DFT results

- InGaZnO4 in a low-density amorphous state at 4.75 g/cm³, O atom (bonded to 2 In and 1 Zn; 2.98 Å from the defect) at an O vacancy holding one H (charge -1; as H on metal; the missing O was bonded to 2 In, 1 Ga and 1 Zn; nearest metals Zn at 2.1 Å, Ga at 2.2 Å, In at 2.6 Å, Ga at 3.2 Å and In at 3.2 Å): r²SCAN (remark: not checked against measurements; a learned potential made the glass; it may ionize in a larger cell; metals trap two of the electrons, and in HSE06 such forms are almost never as stable as charge +1; includes a lasting rearrangement of the glass; without the cell's charged background, about 0.2 eV higher per unit of positive charge; with the core hole its sign may differ) initial-state contribution to the O 1s binding energy shift from the average over O atoms in the defect-free film -0.06 eV, initial-state O 1s core-level shift (CLS) from the same atom's binding energy in the pristine structure -0.02 eV
- amorphous SiO2 with 4.1 OH per nm², reaction OH* + toluidine → C7H8N* + H2O (toluidine = p-toluidine), 1.45 nm² cell: ωB97M-V//r2SCAN+rVV10 with a CCSD(T) cluster correction (remark: not checked against measurements; one patch of a glass that a learned potential made; the slab has a lower form) ΔE_r for forming the adsorbed products from the non-interacting reactants -0.52 eV, reaction energy from the separated reactants to the separated products -0.04 eV, E_des of the gaseous product 0.48 eV
- CH3CH(CH3)NCHCHNC(CH3)CH3 adsorbed on CoAl(110) exposing both Al and Co atoms: rev-vdW-DF2 adsorbate net charge from Bader charge analysis -1.57 e, Δφ on adsorption at 1.6 nm² per adsorbate -0.83 eV, ω_max of the adsorbate (harmonic) 3014 cm-1
- gaseous SrCl2: PBE0-D3(BJ) dipole moment 4.29 D, HOMO level -7.93 eV, calculated HOMO-LUMO energy gap 5.83 eV, zero point energy 3.7 kJ mol⁻¹, S° at T = 298 K 307 J/(mol K), harmonic frequency of the strongest IR band 317 cm-1
- clean TiN (100) facet, tetrakis(dimethylamido)hafnium adsorbed on a full inhibitor layer of acetic acid (bound by AcOH → C2H3O2* + ½ H2; 5.6 per nm²), less one molecule per cell,, 1.78 nm² supercell: r2SCAN+rVV10 (remark: not checked against measurements; its electronic state is in doubt) E_ads of the molecule (negative = bound) -1.22 eV
- P42/nmc-phase HfO2 (tetragonal), on a (111) polar-phase template at -1% epitaxial strain, each phase in its own minimum-energy orientation: GGA-PBEsol (remark: not checked against measurements) shortest axis of the pseudocubic unit cell 5.031 Å, median of the three pseudocubic lattice parameters 5.033 Å, length of the longest pseudocubic cell edge 5.172 Å
- an isolated pair of neutral He and Te atoms, lowest electronic state found, relative to the separate atoms: scalar-relativistic LDA (remark: not checked against measurements) interaction potential at an internuclear distance of 0.8 Å 56.19 eV, interaction potential at an internuclear distance of 0.9 Å 34.58 eV, interaction potential at an internuclear distance of 1 Å 21.28 eV, interaction potential at an internuclear distance of 1.1 Å 13.12 eV, interaction potential at an internuclear distance of 1.2 Å 8.142 eV, interaction potential at an internuclear distance of 1.3 Å 5.114 eV
- gaseous YCl3(AsH3), name: (arsine)trichloroyttrium: PBE0-D3(BJ)//ωB97X-D3(BJ) (remark: not checked against measurements) first vertical ionization energy 10.45 eV, adiabatic ionisation energy 9.44 eV, vertical first electron affinity 0.52 eV, EA_ad 1.08 eV, anion VDE 1.49 eV
- breaking of the Si-O bond in a cluster model of SiO2, Si(OH)2F-OSiH3, on reaction with H3PO4 in the aqueous phase, 3 additional explicit water molecules, 1 M etchant, associative mechanism: ωB97M-V/SMD//B3LYP-D4 (remark: this method missed its lab check) gas-phase electronic contribution to the activation free energy at 25 °C -63.2 kJ mol⁻¹, continuum solvation component of the Gibbs free energy barrier at 25 °C 60.2 kJ mol⁻¹, ZPE contribution to ΔG‡ at 25 °C 11.5 kJ mol⁻¹, ΔH_therm contribution to ΔG‡(25 °C) -5.2 kJ mol⁻¹, entropy term (-TΔS) of the free energy barrier at 25 °C 66.9 kJ mol⁻¹
- transition state of the gas-phase reaction RuO4 + SiF(OH)(OSiH3)2 → RuO3(OSiF(OSiH3)2)(OH), singlet path; second reactant: a molecular model of a silanol beside a fluoride; surface modeled: silica: ωB97X-D3(BJ) imag. freq. (abs. value) 885 cm-1, overall charge on the first reactant's atoms by Hirshfeld (stockholder) partitioning 0.20 e
- sublimation 1/2 Ga2(C8H18As)2(Et)4(s) → GaAsC12H28(g) (C8H18As has SMILES CC(C)(C)[As-]C(C)(C)C), molecular crystal, SG P2/c, 2 f.u./primitive cell, hypothetical packing modeled on the In analog: rev-vdW-DF2 (remark: this method missed its lab check on differences between like compounds; this functional's sublimation energies depend on the pseudopotentials) static sublimation energy without vibrational contributions 160.7 kJ mol⁻¹, ΔH_sub(298 K) 153.7 kJ mol⁻¹
- a-Al2O3 (7.2 OH/nm²), trimethylindium adsorbed, 1.11 nm² supercell: HSE06-D3(BJ)//r2SCAN+rVV10 (remark: not checked against measurements; includes a surface proton's move; one patch of a glass that a learned potential made; the slab has a lower form) E_ads of the molecule (negative = bound) -1.37 eV
- the gas-phase ion-pair formation e⁻ + Ru(CO)(PMe3) → Ru(PMe3)⁻ + CO⁺ + e⁻: ωB97M-V//ωB97X-D3(BJ) (remark: not checked against measurements; a ground state's spin is unsure; spin-contaminated) reaction threshold energy from thermochemistry at 0 K 15.84 eV
- monolayer SnSe in the SnS structure, ε_armchair = +4%, zigzag axis fixed, relaxed from a polar configuration: r2SCAN+rVV10 (remark: not checked against measurements) valence band maximum relative to the vacuum above (at 0.80 of the way from Γ to X) -4.831 eV, E_CBM(0.80 Γ→Y) − E_vac (top side) -3.311 eV
- beta-N4Si3 (space group P6_3/m, #176), selenium on the nitrogen site, 2c Wyckoff site, 3 Si neighbors at an average of 1.73 Å, chemical potentials referenced to the elemental phases (Δμ_i = 0): rev-vdW-DF2 with HSE06 band edges (remark: not converged with the cell's size; not checked against measurements) formation energy with the Fermi level at midgap 6.15 eV, lowest-formation-energy charge state at midgap 1 e
- HfO2 on In-terminated InP(001), In atom (bonded to 4 O at 2.11 to 2.36 Å and 1 P at 2.61 Å; 0.1 Å into the amorphous HfO2 from the interface) in a stack: HSE (remark: one small model of the interface) net charge on In from ground-state IAO population analysis 0.95 e
- hexafluorobutadiene adsorbed on bare Pt(111), coverage 0.94 per nm², intact: r2SCAN+rVV10 Q_Bader(adsorbate), net -0.33 e, adsorbate-induced work-function shift, Δφ 0.44 eV
- otherwise hydrogen-terminated 4H-SiC(0001) surface with steps one bilayer high, reaction SiCl3CH3(g) → SiCl2CH3* + Cl* (dissociative adsorption; SiCl2CH3 goes to the C atom and Cl to the Si atom) at an atom of a step's edge and the lower terrace's nearest (bare C and bare Si), 2.62 nm² surface cell: HSE06-D3(BJ)//r2SCAN+rVV10 (remark: not checked against measurements) adsorption energy of the reactant before it reacts (negative values mean binding) -0.87 eV, reaction energy ΔE, separated reactants → product -2.79 eV
- amorphous oxide with a metal composition of In:Ga:Zn = 1:3:6, O atom (bonded to 1 In, 1 Ga and 2 Zn; 2.66 Å from the defect) at an O vacancy holding two H (charge 0; as two H on metals; the missing O was bonded to 1 Ga and 3 Zn; nearest metals Ga at 1.9 Å, Zn at 2.0 Å, Zn at 2.0 Å, Zn at 2.3 Å and Ga at 3.4 Å): r²SCAN (remark: such values missed their lab check; a learned potential made the glass) ¹⁷O quadrupolar coupling constant C_Q 3.62 MHz, asymmetry parameter η of the electric field gradient tensor 0.46
- adsorbate-free Ta(110) surface, ordered monolayer of the thiol C2H6S (R-SH → RS* + ½ H2, R = ethyl), 3.72 × 10¹⁴ molecules/cm², 2 per cell: optB88-vdW on rev-vdW-DF2 geometries (remark: not checked against measurements) ΔE_rxn per molecule (vs uncoated surface + gas, negative if favourable) -2.92 eV
- As-doped Ge (Fd-3m, 3.4×10²⁰ cm⁻³, 0.781 at.% substitutional As), non-SOC calculation, ordered array of neutral impurities, host at its undoped r2SCAN lattice constants, conduction band edge defined at L: LAK on r2SCAN geometries (remark: not checked against measurements; the Fermi level is uncertain; the sampled k-points may miss some valleys) E_F − E_CBM 0.274 eV
- Cu(111) (clean surface), reaction HfCp(OMe)3 → Hf(OMe)3* + C5H5* (HfCp(OMe)3 = (cyclopentadienyl)trimethoxohafnium), 0.88 nm² slab cell, gas phase at 10 Pa: transition-state theory on rev-vdW-DF2//r2SCAN+rVV10 (remark: this method missed its lab check on sticking probabilities; crowded by its periodic images; the product can fall back, so it assumes a further step that takes 1 s; with estimated vibrations) lg(r_net / s⁻¹) per site, competing pathways excluded, T = 150 °C -3.8, lg(r_net / s⁻¹) per site, competing pathways excluded, T = 250 °C -5.9, lg(r_net / s⁻¹) per site, competing pathways excluded, T = 350 °C -7.6, lg(r_net / s⁻¹) per site, competing pathways excluded, T = 450 °C -8.8
- vacancy-compensated Sr-doped Pca2₁ HfO2, Sr on 6.25% of cation sites and vacancies on 3.12% of O sites, (111) layer biaxially strained by +2%, one Hf30Sr2O62 quasirandom cell, no configurational averaging: LDA (remark: not checked against measurements; the polar phase is strongly distorted) tr(ε^S)/3 (static, relative) 26.2, ε_⊥ (static, normal to the film plane, fixed strain) 25.1, one third of the trace of the optical dielectric tensor 5.02, ε_a at fixed strain (static, long axis) 21.4, static dielectric constant along b at fixed strain 26.1, ε_cc(0) at fixed strain, c being the polar axis 31.1
- W(110) (clean surface), MoCl5 adsorbed on a full inhibitor layer of butylphosphonic acid (bound by BuPO3H2 → PC4H10O3* + ½ H2; 5.4 per nm²), 1.48 nm² supercell: transition-state theory on rev-vdW-DF2//r2SCAN+rVV10 (remark: not checked against measurements; each molecule is taken to wait as the bound ion; the adsorbed precursor is ionized, so this holds only at about one per cell; with estimated vibrations) Arrhenius E_des for intact molecular desorption at 400 °C 1.57 eV, log10 k_des (k_des in s⁻¹) for desorption of the intact molecule at 250 °C 1.7, log10 k_des (k_des in s⁻¹) for desorption of the intact molecule at 400 °C 5.1, log10 k_des (k_des in s⁻¹) for desorption of the intact molecule at 550 °C 7.2
- amorphous oxide with a metal composition of In:Ga:Zn = 3:1:1, H atom (neighbours In at 1.70 Å (which has 3 O); nearest O at 2.33 and 2.49 Å; H at 2.29 Å) at an O vacancy holding two H (charge 0; as two H on metals; the missing O was bonded to 3 In and 1 Ga; nearest metals Ga at 1.8 Å, In at 2.3 Å, In at 2.7 Å, In at 2.7 Å and In at 3.4 Å): LAK on r2SCAN geometries (remark: such values missed their lab check, which had only other elements; a learned potential made the glass) ²H C_Q 0.076 MHz, asymmetry parameter η of the electric field gradient tensor 0.10
- non-crystalline In-Ga oxide of metal composition In:Ga = 2:1, O atom (bonded to 3 In and 1 Ga; 2.57 Å from the defect) at an O vacancy holding two H (charge 0; as two H on metals; the missing O was bonded to 4 In; nearest metals In at 2.1 Å, In at 2.2 Å, In at 2.6 Å, In at 2.6 Å and In at 3.5 Å): r²SCAN (remark: such values missed their lab check; a learned potential made the glass) ¹⁷O quadrupolar coupling constant C_Q 2.28 MHz, asymmetry parameter η of the electric field gradient tensor 0.79
- Ir(111) with a quarter monolayer of O adsorbed at fcc hollows in a (2×2) pattern, C atom (bonded to 3 H and Si; one of 3 alike) of intact adsorbed SiHMe3, at a coverage of 0.98/nm²: r2SCAN ΔSCF on r2SCAN+rVV10 geometries (remark: its lab check passed, but had no case like this; at best metastable, as a reacted form is lower) Fermi-referenced C 1s XPS binding energy calibrated to a single measured peak 283.80 eV
- ZrPdSb (space group Pnma), r2SCAN structure, axes b < a < c: r2SCAN + Boltzmann transport with a constant mean free path (remark: this method missed its lab check) single-band carrier concentration at 295 K from the absolute value of the mean R_H 0.804 ×10²² cm⁻³, Hall mobility μ_H at 295 K per nanometer of mean free path 2.80 cm2/V·s
- RhSi (space group Pnma, #62), nickel on the silicon site: RPBE (remark: it's magnetic in only some functionals) m_loc(Ni defect), sign relative to the total moment of the cell 0.65 μ_B
- ZrO2 (Pca2₁) doped with Ce at 9.38% of the cation sublattice, no applied stress, one quasirandom Zr29Ce3O64 supercell, lowest-energy route found for polarity inversion of 32 f.u., path unconstrained: GGA-PBEsol (remark: not checked against measurements) barrier height for polarization switching 22.6 meV per formula unit
- *CH3CH(CH3)NCHCHN → *CH3CH(CH3)NCHCH + *N on the Ni/Si-terminated NiSi(111) facet: harmonic transition-state theory on optB88-vdW//rev-vdW-DF2 (remark: the same calculation in rev-vdW-DF2 missed its lab check on barriers) lg(k_fwd/s⁻¹) at 200 °C 1.6, lg(k_fwd/s⁻¹) at 300 °C 3.6, lg(k_fwd/s⁻¹) at 400 °C 5.0, 300 °C reverse rate constant per site at unit coverages, log10(k/s⁻¹) -2.4
- the aqueous equilibrium [Ni(C2H7NO)(H2O)4]²⁺ ⇌ [Ni(C2H6NO)(H2O)4]⁺ + H⁺, ligand, in any protonation state: ethanolamine: ωB97M-V/C-PCM//B3LYP-D4 with no outer waters and a literature proton hydration energy (remark: the same calculation in ωB97M-V/SMD missed its lab check) pKa value at 25 °C 8.8